{"compound": "TiMn2", "space_group": "P63/mmc", "system": "+2% biaxial strain in the (0001) plane", "method": "GGA-PBE", "out-of-plane strain ε⊥ for the (0001) orientation [%]": -1.847}
{"compound": "Mn3Ni3AsP2", "space_group": "P-6", "system": "+2.4% biaxial strain in the (0001) plane, other dimensions held", "method": "rev-vdW-DF2", "DOS within ~0.2 eV of EF [states/eV per atom]": 0.710, "spin polarisation in the vicinity of the Fermi level [%]": -55.76, "maximum local spin moment [μ_B]": 2.424}
{"compound": "GaY2N3", "space_group": "P3m1", "method": "HSE06@PBE", "calculated band gap [eV]": 2.03}
{"compound": "NbRuO4", "space_group": "Cmmm", "system": "+1% biaxial strain in the (010) plane", "method": "r2SCAN meta-GGA", "unit-cell parameter a [angstrom]": 6.573, "b-axis length [angstrom]": 6.575, "c lattice constant [angstrom]": 3.157, "ρ [g/cm3]": 6.278, "mean nearest-neighbour distance [angstrom]": 2.013, "shortest O–neighbor distance in the first coordination shell [angstrom]": 2.003}
{"compound": "nickel fluoride", "space_group": "P42/mnm", "system": "on the lattice of MnF2", "method": "DFT-LDA", "net magnetization [μ_B/atom]": 0.00}
{"compound": "NaBaTiBiO6", "space_group": "F-43m", "method": "r2SCAN meta-GGA", "CBM effective mass [m0]": 0.35}
{"compound": "ZrSi2N4", "space_group": "P21/m", "method": "optB88-vdW", "calculated smallest valence-to-conduction band gap at the same k-point [eV]": 1.858}
{"compound": "WGeO4", "space_group": "Pnna", "system": "+1% biaxial strain in the (010) plane, other dimensions held", "method": "HSE06@PBE", "calculated smallest valence-to-conduction band gap at the same k-point [eV]": 2.528}